Simulation summary

1. diffusion of the pair of substitutional Zr and a vacancy on Al sites along the Σ3 (111)[1-10] symmetric tilt grain boundary in CsCl-type IrAl: RPBE (remark: not checked against measurements) segregation energy relative to the same defect in bulk IrAl (negative = favourable) -0.47 eV